Simulation summary

* β-Si3N4 (P63/m), Rh on Si's site, net spin 0 μB at charge -3 and 1 μB at charge -4: hybrid DFT (HSE06) (remark: one charge is never the lowest (negative U); the spin is unsure; an unsure charge correction) transition level above valence band (-3/-4) 4.68 eV, transition level below conduction band (-3/-4) 1.09 eV
* Mn-doped tetragonal (P42/nmc) ZrO2 with Mn on 6.25% of cation sites and compensating vacancies on 3.12% of O sites, no applied stress, one SQS realization with cell contents Zr30Mn2O62: DFT (r2SCAN) (remark: not checked against measurements) shortest edge of the pseudocubic cell 5.097 Å, middle edge of the pseudocubic cell 5.099 Å, longest edge of the pseudocubic cell 5.193 Å
* amorphous InGaZnO4 of low density (5.53 g/cm³), In atom (neighbours O at 2.07, 2.09, 2.22, 2.32, 2.35 and 2.39 Å; nearest metal Ga at 2.91 Å; 3.73 Å from the defect) at interstitial H (charge 0; as H on metal; nearest metals Zn at 1.8 Å, Zn at 1.8 Å, Zn at 3.4 Å, Zn at 3.4 Å and Ga at 3.5 Å): HSE06 on r2SCAN geometries (remark: a learned potential made the glass; this method's Ga and In couplings were 30 to 70% too small in two measured radicals; the isotropic part lacks core polarization; this form is never the stable one in HSE06) isotropic ¹¹⁵In hyperfine coupling -16.4 MHz, principal ¹¹⁵In hyperfine value (smallest in size) -16.2 MHz, principal ¹¹⁵In hyperfine value (middle in size) -16.3 MHz, principal ¹¹⁵In hyperfine value (largest in size) -16.8 MHz
* the aqueous equilibrium [TaOCl(OH)3(H2O)]⁻ ⇌ [TaOCl(OH)4]²⁻ + H⁺: r2SCAN-D4/SMD//B3LYP-D4 with 12 explicit outer waters (remark: the same calculation in ωB97M-V/SMD missed its lab check; the method's mean absolute error on like measurements is 2.6 log units) pKa at 25 °C 4.8
* an antiparallel bilayer of InSe in AbbA BaaB stacking, sites lettered from the bottom, anions in capitals: DFT (LDA) (remark: not checked against measurements) interlayer spacing between the facing atomic planes 2.950 Å, interlayer shear mode of rigid layers 12.4 cm-1, interlayer breathing mode of rigid layers 25.4 cm-1
* the aqueous conversion of [Co(NH3)4(H2O)2]²⁺ (octahedral, quartet) to [Co(NH3)4]²⁺ (tetrahedral, quartet), balanced by liquid water: PBE0-D3(BJ)/SMD//B3LYP-D4 with no outer waters (remark: not checked against measurements) standard Gibbs energy change at 25 °C -13.3 kJ/mol
* diamond cubic Si, N-vacancy complex (VSi–NSi), charge +1, atom: Si with 1 N at 1.84 Å and 3 Si at 2.37 to 2.42 Å, 1.8 Å from the defect: HSE06 ΔSCF on r2SCAN geometries (remark: such values missed their lab check; one k-point can split like atoms by about 0.3 eV; the frozen core may make Si's shifts 10 to 20% too large) core-level Si 2p binding-energy shift (relative to the perfect crystal) 1.15 eV
* Pt3Ti (Pm-3m), (001) APB, 1/2[110] translation across the fault plane: LDA on r2SCAN geometries (remark: the same calculation in r2SCAN missed its lab check) fault energy -14.7 mJ/m²
* two-atom system of uncharged V and Re in free space, state: lowest found, energy reference: free atoms: scalar-relativistic CCSD(T) (remark: not checked against measurements) interaction energy (0.9 Å apart) 211.5 eV
* interstitial oxygen in amorphous indium gallium zinc oxide (In:Ga:Zn = 4:2:3), site with a peroxide configuration at q = 0, O–Ga = 1.92 Å and O–Zn = 2.08 Å on one O, O–Zn = 1.94 and 1.99 Å on the other: HSE06 (relaxed in HSE06) (remark: a learned potential made the glass; not checked against measurements, and a related check on crystals missed; the RPA puts such levels lower in energy; one site in one model) transition level below conduction band (0/-2) 0.85 eV
* gas-phase reaction RuCpEt(CO)2 + H2 → RuCpH(CO)2 + C2H6: PBE0-D3(BJ) (remark: not checked against measurements) reaction enthalpy at 298 K -84.2 kJ/mol, reaction entropy at 298 K and 1 bar 34 J/(mol K)
* a-InGaZnO (In:Ga:Zn = 2:1:3), O atom (of a hydroxyl; neighbours Zn at 2.00 Å (which has 4 O), In at 2.14 Å (5 O), In at 2.15 Å (5 O); H at 0.980 Å; 0.98 Å from the defect) at an O vacancy holding two H (charge +2; as one H on metal and a hydroxyl; the missing O was bonded to 1 In and 3 Zn; nearest metals Zn at 1.7 Å, Zn at 2.2 Å, Zn at 2.2 Å, In at 2.5 Å and Zn at 3.0 Å): DFT (r2SCAN) (remark: not checked against measurements; a learned potential made the glass; without the cell's charged background, about 0.2 eV higher per unit of positive charge; with the core hole its sign may differ) initial-state O 1s binding-energy shift (relative to its element's mean in the defect-free film) 1.28 eV, initial-state O 1s binding-energy shift (relative to the same atom without the defect) 1.61 eV
* Ni2Al3 (P-3m1), randomly placed Al vacancies, 6.0 per 100 lattice sites, or 10% of the Al sites: DFT (PBEsol) density 4.80 g/cm³, volume change from the perfect crystal with as many sites (uncertain by 0.5 points or more) -2.1 %
* gaseous RuF(CO)4, name: tetracarbonylfluororuthenium: ωB97M-V//ωB97X-D3(BJ) ground-state spin multiplicity 2
* the reaction Al(iPr-amd)Cl2* → Al(iPr-amd)Cl* + Cl* on Al/Ni-terminated NiAl(110), iPr-amd: N,N'-diisopropylacetamidinate: rev-vdW-DF2 (remark: this method puts whole depositions too far uphill) reaction energy (each species adsorbed separately) -0.03 eV
* a-HfO2 (6.7 OH/nm²), reaction SiMe3Cl → SiMe3* + Cl* (SiMe3Cl = chlorotrimethylsilane), A = 1.19 nm², P = 10 Pa: transition-state theory on r2SCAN+rVV10 (remark: this method missed its lab check on sticking probabilities; a lower path may exist; one patch of a glass that a learned potential made; the product can fall back, so it assumes a further step that takes 1 s; with estimated vibrations) log10 of the net rate per site in s⁻¹, ignoring competing reactions (150 °C) -2.9, log10 of the net rate per site in s⁻¹, ignoring competing reactions (250 °C) -2.5, log10 of the net rate per site in s⁻¹, ignoring competing reactions (350 °C) -2.3, log10 of the net rate per site in s⁻¹, ignoring competing reactions (450 °C) -3.0
* a-SiBCN containing 8 at.% H (Si28B24N54C8H10 cell), reaction Si-N + H2O → Si-OH + H-N of one molecule with one Si-N bond, one typical scissile bond (1.71 Å), attack at Si bearing 3 N and 1 C, leaving-group N attached to 1 H and 2 Si at 114° and 128° to the scissile bond: r2SCAN+rVV10 (remark: this method missed its lab check on reaction energies; the glass is a bond-switching model; this glass's gap and easiest reactions may be those of defects; the attacked bond doesn't fully break) reaction energy (from the free gas and the empty glass, negative if favourable) 1.09 eV
* the reaction acac* + H2O2* → Hacac* + OOH* on Rh(111), Hacac: acetylacetone (enol), acac: acetylacetonate: harmonic transition-state theory on rev-vdW-DF2 (remark: this method missed its lab check on barriers; the path may rise further; only an estimate, as no saddle converged) log10 of the forward rate constant in s⁻¹ (200 °C, per site at unit coverages) 13.0, log10 of the forward rate constant in s⁻¹ (300 °C, per site at unit coverages) 12.9, log10 of the forward rate constant in s⁻¹ (400 °C, per site at unit coverages) 12.8
* gas-phase reaction TiCp(NMe2)3 + HF → TiF(NMe2)3 + CpH: CCSD(T)//PBE0-D3(BJ) (remark: not checked against measurements) reaction enthalpy at 298 K -40.0 kJ/mol
* two-atom system of uncharged H and Ti in free space, lowest electronic state found, unrestricted calculation: scalar-relativistic ωB97M-V (remark: unlike r2SCAN's) net number of unpaired spins (0.45 Å apart) 1, net number of unpaired spins (0.5 Å apart) 1, net number of unpaired spins (0.6 Å apart) 1, net number of unpaired spins (0.9 Å apart) 1, net number of unpaired spins (1 Å apart) 1, net number of unpaired spins (1.1 Å apart) 1
* reaction TiF4* + Si* → TiF3* + SiF* on Si-terminated C54-TiSi2(111) precovered with 8.8 Si per nm², supercell area of 1.36 nm²: harmonic transition-state theory on r2SCAN+rVV10//rev-vdW-DF2 (remark: the same calculation in rev-vdW-DF2 missed its lab check on clean surfaces' barriers; the barrier may be too low, as DFT didn't follow the whole path; DFT didn't follow the whole path) log10 of the forward rate constant in s⁻¹ (200 °C, per site at unit coverages) 9.2, log10 of the forward rate constant in s⁻¹ (300 °C, per site at unit coverages) 9.7, log10 of the forward rate constant in s⁻¹ (400 °C, per site at unit coverages) 10.1, log10 of the backward rate constant in s⁻¹ (300 °C, per site at unit coverages) 7.3
* organosilicate glass (SiCOH) with one methyl group to each Si (modelled as Si22C22O33H66), one He atom, at one cell's lowest site, centred 2.73 Å from the nearest atom of the undisturbed glass, closest contact He to H 2.74 Å: r2SCAN on r2SCAN+rVV10 geometries (remark: not checked against measurements; the glass is a bond-switching model) solution energy (from the free gas, negative if bound) 0.00 eV
* a-SiO2 (4.1 OH/nm²), Si atom (in H3OSi; bonded to 2 H and O, and to O of the surface) of the adsorbed product of the step O-SiH2I* + H2O → O-SiH2(OH)* + HI (earlier: SiH2I2 binds at O-H and loses I as HI), coverage = 0.69/nm2: PBEsol ΔSCF on r2SCAN+rVV10 geometries (remark: its lab check passed, but had no case like this; one small patch, and a learned potential made the glass; the surface is metastable, as it has a lower form; the product may have lower forms) core-level Si 2p3/2 binding energy (from the vacuum level of the adsorbate-free surface, calibrated to one measured line) 107.76 eV, core-level Si 2p3/2 binding-energy shift (relative to the substrate's own line) -0.83 eV
* IrAl3 (P63/mmc): optB88-vdW//rev-vdW-DF2 harmonic enthalpy of formation at 298 K -0.680 eV/atom
* the gas-phase dissociation NHBr⁻ (in loosely held pieces) → NH⁻ + Br: ωB97M-V//ωB97X-D3(BJ) (remark: not checked against measurements) dissociation energy at 0 K 3.38 eV
* fluorinated (0001)-oriented alpha-phase Al2O3, fluorine areal density 15.3×10¹⁴ cm⁻², reaction Al* + F* + HCl(g) → AlCl* + HF(g) at a top Al atom (originally bonded to 3 O and 3 F), 1.37 nm² supercell: RPBE//r2SCAN+rVV10 (remark: not checked against measurements) reaction energy of the ligand's uptake 1.30 eV
* clean GaP(110), reaction Bi (adatom) + P (top layer) → Bi (top layer) + P (adatom) (an adatom's exchange into the top layer), 1.25 nm² cell: r2SCAN+rVV10 zero-point correction to the activation barrier -0.02 eV, zero-point correction to the reaction energy -0.02 eV
* a 4-atom W cluster on bare β-Mo2N(001): DFT (PBEsol) (remark: the same calculation in r2SCAN+rVV10 missed its lab check; reactions weren't searched for, so a lower one may exist) energy of a form that breaks surface bonds, relative to the lowest intact form -0.61 eV
* gas-phase dissociation GeCl3(NHtBu) → GeCl3 + NHtBu: PBE0-D3(BJ)//ωB97X-D3(BJ) (remark: not checked against measurements) bond dissociation energy at 0 K 3.23 eV
* an isolated pair of neutral Tc and Sb atoms, lowest electronic state found, spin-unrestricted: scalar-relativistic Hartree-Fock (remark: unlike r2SCAN's) net number of unpaired spins (0.45 Å apart) 4, net number of unpaired spins (1.3 Å apart) 2, net number of unpaired spins (1.4 Å apart) 4, net number of unpaired spins (1.5 Å apart) 6, net number of unpaired spins (1.6 Å apart) 6, net number of unpaired spins (1.8 Å apart) 4
* amorphous oxide of In and Zn in the atomic ratio 1:5, In atom (bonded to 5 O; 3.74 Å from the defect) at an O vacancy holding two H (charge +2; as one H on metal and a hydroxyl; the missing O was bonded to 1 In and 3 Zn; nearest metals Zn at 1.9 Å, Zn at 2.2 Å, In at 2.3 Å, Zn at 2.8 Å and Zn at 3.1 Å): DFT (r2SCAN) (remark: such values missed their lab check, which had only other elements; a learned potential made the glass) quadrupole coupling C_Q of ¹¹⁵In 248 MHz, field-gradient asymmetry η 0.62
* gas-phase reaction SiH3(OMe) → SiH3 + OMe: a collision-limit estimate on CCSD(T)//PBE0-D3(BJ) (remark: not checked against measurements) log10 of an upper bound on the high-pressure rate constant in s⁻¹ (200 °C) -32.8, log10 of an upper bound on the high-pressure rate constant in s⁻¹ (300 °C) -24.0, log10 of an upper bound on the high-pressure rate constant in s⁻¹ (400 °C) -17.7